Calculated properties

CCSD(T)//ωB97X-D3(BJ) predicts that dissociative electron ionisation of an isolated SiH2(NCO) molecule giving neutral SiH(NCO), H⁺ and 2 outgoing electrons (remark: not checked against measurements) has a thermochemical threshold energy at 0 K of 16.11 eV.
HSE06-D3//r²SCAN+rVV10 predicts that CO adsorbate on a clean GaAs(110) substrate (non-dissociative adsorption, θ = 0.74 nm⁻²) (remark: the same calculation in r2SCAN+rVV10 missed its lab check) has an adsorption energy (negative if bound) of -0.45 eV.
rev-vdW-DF2 predicts that an ordered monolayer of the phosphonic acid C6H7O3P (R-PO(OH)2 → RPO3H* + ½ H2, R = phenyl) on bare W(110) (remark: not checked against measurements; a small difference, which magnifies errors) has a reaction energy per added molecule (on going from 3.54 to 4.04 per nm², negative if favourable) of -3.3 eV and a reaction energy per added molecule (on going from 4.04 to 4.72 per nm², negative if favourable) of -4.2 eV.
r²SCAN ΔSCF on r²SCAN+rVV10 geometries predicts that a C atom (in C4H9S; bonded to 3 H and C) of reacted BuSH (split into C4H9S (on Mo) and H (on Mo)) on p(2×1)-O/Mo(110) (0.5 ML, threefold hollow) (adsorption density 0.89 nm⁻²) (remark: its lab check passed, but had no case like this; other products may be lower; the hole is probably overscreened in this small cell) has a core-level C 1s binding energy (from the Fermi level, calibrated to one measured line) of 284.69 eV.
RPBE + harmonic transition-state theory on rescaled r²SCAN geometries and vibrations gives hydrogen diffusing interstitially in dititanium nitride (P4_2/mnm) (without tunneling correction, fastest diffusion direction [001]) (remark: not checked against measurements; rough, as the barrier is comparable to kT) a log10 of the diffusivity in m²/s (100 °C) of -7.0, a log10 of the diffusivity in m²/s (400 °C) of -6.7, a log10 of the diffusivity in m²/s (800 °C) of -6.5, an activation energy of diffusion (Arrhenius slope at 400 °C) of 0.07 eV and a log10 of the diffusion prefactor D0 in m²/s (400 °C) of -6.2.
r²SCAN molecular dynamics gives the C PKA in carborundum (F-43m) (PKA bonded to 4 Si, 184-atom supercell, T = 0 K, recoil about 3° off [111] and 68° from the direction to a bonded neighbor, impact parameter 1.6 Å with the Si atom 3.2 Å ahead, single trajectory at a PKA energy of 20.6 eV) a kinetic energy of the struck atom (at 272.25 fs) of 0.48 eV.
PBE0-D3(BJ)/SMD//B3LYP-D4 gives the aqueous oxidation of the Si-Si bond of SiH(SiH3)(OH)-SiH3 (a cluster model of silicon) by HO2⁻ (3 further explicit waters, etchant at 1 mol/L, multistep oxidation) (remark: this method missed its lab check) a Gibbs energy barrier at 25 °C (largest rise from the reactants or any minimum reached first) of 38.4 kJ/mol and a log10 of the Eyring rate per bond in s⁻¹ (25 °C, 1 mol/L of etchant) of 6.1.
rev-vdW-DF2//r²SCAN+rVV10 predicts that NF3 adsorbed at the bare (-111) face of monoclinic ZrO2 (non-dissociative adsorption, θ = 0.75 nm⁻²) (remark: not checked against measurements; at best metastable, as a reacted form is lower in r2SCAN+rVV10) has an adsorption energy (negative if bound) of -0.33 eV.
r²SCAN+rVV10 gives antipolar orthorhombic HfO2 (space group Pbca) in which lanthanum and cerium substitute for 12.5% and 6.25% of the cations, respectively, and 3.12% of the oxygen sites are left empty to compensate (zero pressure, one Hf26La4Ce2O62 SQS) a mean Bader charge of La of 2.15 e, a mean Bader charge of Hf of 2.72 e, a mean Bader charge of Ce of 2.40 e and a mean Bader charge of O of -1.36 e.
rev-vdW-DF2//r²SCAN+rVV10 gives NiAl(110) + 13.0 O/nm² (adsorbed on the bare surface) (0.92 nm^2 surface supercell) (remark: a rebuilt layer, which a real surface needn't reach; r2SCAN+rVV10 missed its lab check on level shifts; r2SCAN+rVV10's magnetism here may be an artefact) a work function of 5.46 eV and a change in work function from the unmodified surface of 0.58 eV.
ωB97M-V//ωB97X-D3(BJ) gives the reaction MnH(CO)4(g) + e⁻ → MnH(CO)3⁺(g) + CO(g) + 2e⁻ (remark: not checked against measurements; far from the other functionals; a ground state's spin is unsure) a thermochemical threshold energy at 0 K of 8.06 eV.
r2SCAN gives an O atom (bonded to 1 Ga and 3 Zn; 3.04 Å from the defect) at interstitial H (charge -1; as H on metal; nearest metals Zn at 1.7 Å, Zn at 1.9 Å, Zn at 2.3 Å, Zn at 2.8 Å and Zn at 3.0 Å) in non-crystalline Ga-Zn oxide of metal composition Ga:Zn = 1:1 (remark: not checked against measurements; a learned potential made the glass; usually not the lowest form at this charge; includes a lasting rearrangement of the glass; without the cell's charged background, about 0.2 eV higher per unit of positive charge; with the core hole its sign may differ) an initial-state O 1s binding-energy shift (relative to its element's mean in the defect-free film) of 0.14 eV and an initial-state O 1s binding-energy shift (relative to the same atom without the defect) of -0.01 eV.
transition-state theory on HSE06-D3(BJ)//r²SCAN+rVV10 gives GeH4 adsorbed on bare Si(100), with buckled dimers (p(2×2)) (1.18 nm² cell) (remark: not checked against measurements) a Arrhenius activation energy of molecular desorption (250 °C) of 0.52 eV, a log10 of the rate constant of molecular desorption in s⁻¹ (150 °C) of 8.6, a log10 of the rate constant of molecular desorption in s⁻¹ (250 °C) of 9.8, a log10 of the rate constant of molecular desorption in s⁻¹ (350 °C) of 10.6 and a log10 of the rate constant of molecular desorption in s⁻¹ (450 °C) of 11.2.
r2SCAN predicts that rock salt-type GaN:Sc (33.3% of cations) (zero pressure, one Ga32Sc16N48 SQS) (remark: the same calculation in r2SCAN+rVV10 missed its lab check) has an energy relative to the wurtzite phase of 381.4 meV per formula unit.
RPBE//rev-vdW-DF2 gives CH3N* → CH2N* + H* on the Si-terminated NbSi2(10-12) surface (remark: not checked against measurements; the surface itself rearranges) a reaction energy (each species adsorbed separately) of 0.41 eV.
optB88-vdW//rev-vdW-DF2 gives the CH3O adsorbate layer on the Si termination of HfSi(210) (axis convention b < c < a) (cell cross-section 1.07 nm^2) (remark: not checked against measurements; the surface itself rearranges; lies above a mixture of thinner and denser layers in rev-vdW-DF2; may be far too high, as forms that rebuild the surface were set aside) a mean formation energy per adsorbate (13.1 per nm², against CH4(g), H2O(g) and H2(g)) of 0.64 eV.
LDA predicts that wurtzite AlN with 33.3% Gd on the cation sublattice ((0001) film with εxx = εyy = +2% in the film plane, one Al32Gd16N48 SQS supercell, all dipoles reversed together via the layered hexagonal structure) (remark: not checked against measurements) has a switching barrier of 251.9 meV per formula unit and an energy of the reversed state relative to the start, with the dopants left in place of 1.4 meV per formula unit.
HSE06 ΔSCF on r²SCAN geometries gives an In atom (with a share of the trapped electrons; neighbours O at 2.11, 2.17, 2.17, 2.37 and 2.41 Å; nearest metal In at 2.70 Å; 3.04 Å from the defect) at interstitial H (charge -1; as a hydroxyl; nearest metals In at 2.6 Å, In at 2.7 Å, Ga at 2.8 Å, In at 2.8 Å and In at 3.0 Å) in non-crystalline In-Ga oxide of metal composition In:Ga = 1:1 (remark: not checked against measurements; a learned potential made the glass; the structure isn't a minimum in HSE06; metals trap two of the electrons, and in HSE06 such forms are almost never as stable as charge +1; includes a lasting rearrangement of the glass; without the cell's charged background, about 0.2 eV higher per unit of positive charge) a core-level In 3d binding-energy shift (relative to its element's mean in the defect-free film) of -0.73 eV.
LDA gives ZrO2 in the tetragonal P42/nmc structure with Al replacing 6.25% of the cations, charge-balanced by vacancies on 1.56% of the O sites (in-plane lattice fixed to the polar phase's (111) plane at +2% biaxial strain, most stable orientation of this phase, one Zr30Al2O63 special quasirandom structure) (remark: the same calculation in r2SCAN+rVV10 missed its lab check; the tetragonal cell is distorted, and is tetragonal only on average) a mean static permittivity (at fixed strain) of 44.3, a static permittivity normal to the film (at fixed strain, with its fourfold axis at about 55° to the film's normal) of 30.5, a lowest principal static permittivity (at fixed strain) of 20.5, a middle principal static permittivity (at fixed strain) of 40.5 and a highest principal static permittivity (at fixed strain) of 71.9.
G0W0 from r²SCAN + r²SCAN relaxation energies predicts that interstitial molybdenum in boron nitride (F-43m) (remark: a lower state may be missing; less sure for a partly filled d or f shell; an unsure finite-size correction; the host's gap may be too narrow; not converged with the cell's size; not checked against measurements) has a transition level above valence band (+3/+2) of 1.86 eV.
transition-state theory on optB88-vdW//r²SCAN+rVV10 gives the reaction [C2H3O2]* + MoOF4 → F* + [C2H3O2]MoOF3 at a full inhibitor layer of acetic acid (bound by AcOH + NH2* → C2H3O2* + NH3; 4.3 per nm²) on amorphous Si3N4 with 4.3 NH2 and 4.3 NH per nm² (1.16 nm² cell, gas at 10 Pa) (remark: not checked against measurements; a higher saddle may lie on the way; an unconfirmed saddle; its edge-sharing tetrahedra may be unusually reactive; its electronic state is in doubt; one patch of a glass that a learned potential made; the by-product is still bonded; the slab has a lower form; with estimated vibrations) a log10 of the net rate per site in s⁻¹, ignoring competing reactions (250 °C) of -5.3, a log10 of the net rate per site in s⁻¹, ignoring competing reactions (400 °C) of -3.7 and a log10 of the net rate per site in s⁻¹, ignoring competing reactions (550 °C) of -2.8.
PBEsol gives the band of the Si-N stretch of NH2 bonded to Si (mixed with the motion of the slab's own bonds; one mode per cell) at the reacting site before the step N-H* + SiMe3(NMe2) → N-SiMe3* + HNMe2 on (101)-oriented alpha-cristobalite SiO2 with 4.9 surface NH2 sites per nm² (supercell cross-section 1.6 nm²) (remark: not checked against measurements; one of several forms of this termination) an infrared intensity (per cell, field normal to the surface) of 44 km/mol.
rev-vdW-DF2 gives Si2H6 adspecies on the Si termination of tetragonal WSi2(112) (remark: this method missed its lab check on binding energies) a harmonic free energy of adsorption at 10 Pa (200 °C) of 0.70 eV, a harmonic free energy of adsorption at 10 Pa (300 °C) of 0.91 eV and a harmonic free energy of adsorption at 10 Pa (400 °C) of 1.12 eV.
transition-state theory on optB88-vdW//r²SCAN+rVV10 gives the reaction [C4H9S]* + HfI4 → I* + [C4H9S]HfI3 at a full inhibitor layer of butanethiol (bound by BuSH + OH* → C4H9S* + H2O; 3.3 per nm²) on a-HfO2 (6.7 OH/nm²) (10 Pa gas pressure, 1.19 nm² cell) (remark: not checked against measurements; from a constrained structure, not a true saddle; one patch of a glass that a learned potential made; with estimated vibrations) a Arrhenius activation energy of the reaction from the adsorbed state (250 °C) of 0.64 eV, a log10 of the rate constant of the reaction from the adsorbed state in s⁻¹ (250 °C) of 7.0 and a log10 of the reaction probability per collision (250 °C) of -0.3.